{"formula": "Mg2AgSn2", "sg": "Cmmm", "xc": "r²SCAN", "heat of formation [eV/atom]": -0.07}